Computed values

sapphire (Al2O3), nitrogen–copper complex (N_O–Cu_i), charge -1, spin 1/2, about C1 symmetry, nucleus: O with 4 Al at 1.87 to 1.99 Å, 1.91 Å from the atom with the most spin by DD-PBE0 on HSE06 geometries (remark: this charge is never the stable one) -> ¹⁷O isotropic hyperfine coupling constant -25.3 MHz, anisotropic part b of the ¹⁷O hyperfine interaction (A∥ = a_iso + 2b) -2.25 MHz, eQV_zz/h at the ¹⁷O nucleus 2.89 MHz, Voronoi spin population of the atom 0.015 electrons
amorphous Ga-Zn oxide (Ga:Zn = 1:1), hydroxyl's O at interstitial H (charge +1) by r²SCAN with half a core hole (remark: such values missed their lab check; a learned potential made the glass; some sites include a lasting rearrangement of the glass) -> photon energy at which the O K-edge absorption cross-section rises to 0.25 Mb (mean of 32 sites, 1 eV broadening, calibrated on the experimental ZnO peak) 534.10 eV, lowest O K-edge XAS onset energy among 32 sites (at a cross section of 0.25 Mb, broadened by 1 eV, aligned to the experimental ZnO peak) 533.19 eV, maximum O K-edge absorption onset over 32 sites (cross-section threshold 0.25 Mb, 1 eV broadening, calibrated to the measured ZnO peak) 534.73 eV, standard deviation (1σ) of the O K-edge absorption onset over 32 sites 0.33 eV, 6-site average of the K-shell photoabsorption threshold E_th of O in 2-fold Ga coordination (0.25 Mb crossing, 1 eV smearing, calibrated to the experimental ZnO peak position) 534.19 eV, mean O K-edge onset energy of the 12 sites coordinated by 1 Ga and 1 Zn (at a cross section of 0.25 Mb, 1 eV broadening, aligned to the experimental ZnO peak) 534.16 eV
gaseous Sn(hmds)(OH), name: (bis(trimethylsilyl)amido)(hydroxo)tin by ωB97M-V//ωB97X-D3(BJ) -> energy change of the cation on relaxation from the neutral geometry -0.69 eV, energy change of the anion on relaxation from the neutral geometry -0.39 eV
zinc-blende GaAs [F-43m], Mo on Ga's site, net spin 1 μB at charge 0 and 0 μB at charge -1 by HISS (remark: the spin is unsure) -> mass-weighted structural difference ΔQ = (Σ m_i ΔR_i²)^½ between charge states 0 and -1 1.04 amu^½ Å, maximum atomic displacement between charge states 0 and -1 0.03 angstrom
amorphous mixed oxide of indium, gallium and zinc in the atomic proportions 1:3:2, Ga atom (bonded to 4 O; 3.96 Å from the defect) at an O vacancy (charge +2; the missing O was bonded to 1 In and 2 Ga; nearest metals Ga at 2.4 Å, In at 2.5 Å, Ga at 2.5 Å, Zn at 2.9 Å and Zn at 3.3 Å) by r²SCAN (remark: such values missed their lab check; a learned potential made the glass; the sign means little, as η is near 1) -> ⁷¹Ga quadrupole coupling C_Q (eQV_zz/h) -20.0 MHz, asymmetry η_Q of the quadrupole coupling tensor 0.96
ZrSiO4 [I41/amd], F on O's site next to N on O's site, charge +1, spin 1/2, about Cs symmetry, nucleus: O with 1 Si at 1.63 Å and 2 Zr at 2.12 to 2.33 Å, 2.99 Å from the atom with the most spin, mean of 2 alike by DD-PBE0 on HSE06 geometries -> ¹⁷O isotropic hyperfine coupling constant -3.63 MHz, anisotropic part b of the ¹⁷O hyperfine interaction (A∥ = a_iso + 2b) -2.05 MHz, eQV_zz/h at the ¹⁷O nucleus -2.90 MHz, Voronoi spin population of the atom 0.011 electrons
Rh(CH2CHCH2)(CO)2/HCOOH thermal ALD process for Rh on Rh(100), doses: 10 Pa for 2 s then 100 Pa for 10 s, with 5 s purges by a mean-field microkinetic model on rev-vdW-DF2 (worse than guessing on published processes) (remark: this model missed its lab check; the model has no sink for the precursor's carbon, so any that stays limits growth; saturation is unsure, as dense layers rebuild the surface; no growth of Rh, with solid C favoured; that may be false, as this functional puts deposition too far uphill) -> net Rh gain per ALD cycle at a substrate temperature of 100 °C 0.00 atoms/nm², net Rh gain per ALD cycle at a substrate temperature of 200 °C 0.00 atoms/nm²
adsorbate-free TiC(100), ordered monolayer of the phosphonic acid C12H27O3P (R-PO(OH)2 → RPO3H* + ½ H2, R = dodecyl), 3.57 molecules per nm², 1 per cell by rev-vdW-DF2 (remark: this kind of calculation missed its lab check) -> monolayer height, measured from the uncoated surface's highest atom to the molecules' highest atom with H omitted 12.7 angstrom
alpha-Ge, carbon–nitrogen complex (CGe–NGe), net spin 1 μB at charge 0 and 0 μB at charge -1 by HISS -> mass-weighted structural difference ΔQ = (Σ m_i ΔR_i²)^½ between charge states 0 and -1 1.65 amu^½ Å, maximum atomic displacement between charge states 0 and -1 0.11 angstrom
Si vacancy with added 3 H near the interface of pseudomorphic Si0.5Ge0.5 on Si(001), 3.4 Å into the Si from interface 1 by r²SCAN (remark: one site in one model; the defect moves or rebonds away from this site; not checked against measurements) -> energy required to remove 3 H as free atoms, with the charge staying at -1 8.91 eV
2H-WSe2 [P63/mmc], N on Se's site next to P on Se's site, 2H polytype, at the measured lattice, charge 0, C1 symmetry by GGA-PBEsol -> mean N–W distance (defect N to 3 W neighbours) 1.994 angstrom, mean P–W distance (defect P to 3 W neighbours) 2.418 angstrom
ZrHfO4 [No. 7], scandium–vacancy complex (ScHf–VO), on the O site with 2 Hf + 1 Zr neighbours at a mean 2.11 Å, net spin 1 μB at charge 0 and 0 μB at charge -1, in a metastable form at charge -1 by DD-r²SCAN (remark: such barriers missed their lab check, and real ones can be far lower) -> classical electron capture barrier at charge 0 from the configuration coordinate diagram 0.12 eV, activation barrier for capture of an electron at charge 0, Marcus model 0.08 eV
low-density a-InGaZnO4 (ρ = 5.53 g/cm³), In atom (bonded to 5 O; 3.46 Å from the defect) at interstitial H (charge +1; as a hydroxyl; nearest metals In at 2.5 Å, In at 2.6 Å, Ga at 2.9 Å, In at 3.2 Å and In at 3.5 Å) by r²SCAN (remark: not checked against measurements; a learned potential made the glass; without the cell's charged background, about 0.2 eV higher per unit of positive charge; with the core hole its sign may differ) -> initial-state In 1s core-level binding energy shift relative to the In average in the defect-free film 0.01 eV, initial-state chemical shift of the In 1s XPS binding energy from the same atom's defect-free value 0.03 eV
diffusion of subsurface H toward the Al-terminated θ-CuAl2(001) surface, 1.4 H atoms/nm², from its most stable site 2.15 to 5 Å deep to that up to 2.15 Å deep by rev-vdW-DF2 (remark: not checked against measurements) -> overall classical barrier height (ZPE excluded) 0.28 eV, change in the energy barrier on including zero-point energy -0.04 eV, pre-exp. factor (300 °C) 9.9e+12 s⁻¹
Y2Si2O7 with an amorphous structure, reaction Si-O + NH3 → Si-NH2 + H-O of one molecule with one Si-O bond, at one 1.64 Å bond picked as typical, with the attacked Si bonded to 4 O, and the leaving O to 1 Si and 2 Y at angles of 121° and 128° to the bond by r²SCAN+rVV10 (remark: this method missed its lab check on reaction energies; a learned potential made the glass; other bonds change too; the search is unsure in glasses with a metal) -> Δ_rE relative to the infinitely separated molecule and glass, negative if exoergic 1.19 eV
bare Ru(0001), surface Ru atom (bonded to 9 Ru, and to 2 C of the adsorbate; 0.1 Å above the adsorbate-free surface's top heavy atom; one of 2 alike) beside intact adsorbed (benzene)(1,3-cyclohexadiene)ruthenium, coverage 0.99 per nm² by PBEsol ΔSCF on r²SCAN+rVV10 geometries (remark: its lab check passed, but had no case like this; partly dissociated, with a bond stretched by over 18%) -> BE(Ru 3d5/2) relative to the Fermi edge with single-line experimental calibration 279.74 eV, Ru 3d5/2 BE shift from the substrate signal -0.25 eV